Task: estimate the HISS result for interstitial O near the interface of amorphous Hf0.5Zr0.5O2 on amorphous SiO2 (5.8 Å into the amorphous Hf0.5Zr0.5O2 from interface 2, bonded to 2 O at charge +2, bonded to 1 Hf + 2 Zr at charge -2) (remark: one site in one model; the defect moves or rebonds away from this site; not converged with the cell's size; its depth differs with its charge; the same calculation in HSE06 missed its lab check).
Answer: transition level above valence band of amorphous Hf0.5Zr0.5O2 (0/-2) 2.40 eV